First-principles data

r2SCAN+rVV10 gives YCoBr in P-3m1 a nearest neighbours (Co–Co) of 2.26 Å, a nearest neighbours (Y–Co) of 2.88 Å and a nearest neighbours (Y–Br) of 2.94 Å.
DFT-r2SCAN gives tetragonal Ca₂Ni₃PtSb₄ in P4̄m2, tetragonal a nearest neighbours (Ni–Sb) of 2.47 Å, a nearest neighbours (Pt–Sb) of 2.64 Å and a nearest neighbours (Ca–Ni) of 3.32 Å.
DFT-r2SCAN predicts that monoclinic Ti₃S₄ in C2/m, monoclinic has a nearest neighbours (Ti–S) of 2.42 Å.
r2SCAN+rVV10 gives orthorhombic K₂SrInCl₅ in Cmc2₁, orthorhombic a nearest neighbours (In–Cl) of 2.81 Å, a nearest neighbours (Sr–Cl) of 2.84 Å and a nearest neighbours (K–Cl) of 3.02 Å.